Calculated properties

With mBEEF, we obtain for a neutral B vacancy in Ba2Pd6AuB (space group R-3m) (40-atom cell, from the pure elements) (remark: doubtful: it includes the strain energy of another functional's geometry) a formation energy of 1.95 eV.
With mBEEF, we obtain for neutral antisite Ir on the Sn sublattice (site 2 of 3) in Sr2Ir3AgSn4 (space group P-4m2) (30-site supercell, all Δμ = 0 relative to the elemental phases) (remark: doubtful: it includes the strain energy of another functional's geometry) a formation energy of 1.98 eV.
With hybrid DFT (HSE06), we obtain for neutral antisite Te on the Sc sublattice (next to 3 As and 3 Te) in Sc3As2Te (space group P63/mmc) (48-site supercell, all Δμ = 0 relative to the elemental phases) (remark: doubtful: it includes the strain energy of another functional's geometry) a formation energy of 5.13 eV.
Calculations on neutral antisite Sb on the As sublattice (site 2 of 3) in ordered GaP0.25As0.375Sb0.375 (space group P3m1) (48-site supercell, all Δμ = 0 relative to the elemental phases) with DFT (r2SCAN) yield a formation energy of 0.49 eV.
Calculations on a neutral In vacancy defect (site 1 of 3) in Sc3In5 (space group Cmmm) (32-atom host supercell, Sc-rich regime) with rev-vdW-DF2 (remark: doubtful: it includes the strain energy of another functional's geometry) yield a formation energy of 0.31 eV.
Calculations on a neutral Hf vacancy defect (site 1 of 7) in Hf7TaC6N2 (space group Cm) (48-site supercell, all Δμ = 0 relative to the elemental phases) with r2SCAN+SOC (remark: doubtful: it includes the strain energy of another functional's geometry) yield a formation energy of 5.76 eV.
Calculations on a neutral W vacancy (site 2 of 2) in Ta2W3C5 (space group Amm2) (30-atom cell, from the pure elements) with hybrid DFT (HSE06) (remark: doubtful: it includes the strain energy of another functional's geometry) yield a formation energy of 5.52 eV.
With MS-B86bl, we obtain for neutral antisite La on the Mg sublattice (9-fold site) in Mg4La3Sc (space group P4/mmm) (32-site supercell, all Δμ = 0 relative to the elemental phases) (remark: doubtful: it includes the strain energy of another functional's geometry) a formation energy of 0.50 eV.
With optB88-vdW, we obtain for neutral antisite Ge on the Rh sublattice in ordered Ba0.5Ca0.5RhGe (space group P4mm) (24-site supercell, all Δμ = 0 relative to the elemental phases) a formation energy of 1.74 eV.
Calculations on a neutral W vacancy defect in WPt6Ni (space group P4/mmm) (32-site supercell, all Δμ = 0 relative to the elemental phases) with DFT (r2SCAN) yield a formation energy of 1.16 eV.
With DFT (r2SCAN), we obtain for a neutral As vacancy defect in ordered GaP0.25As0.5Sb0.25 (space group Amm2) (32-site supercell, all Δμ = 0 relative to the elemental phases) a formation energy of 2.82 eV.
With SevenNet-0 (machine-learned potential), we obtain for a neutral Pd-on-As antisite in CoPd5As (space group P4/mmm) (28-atom cell, from the pure elements) a formation energy of 1.87 eV.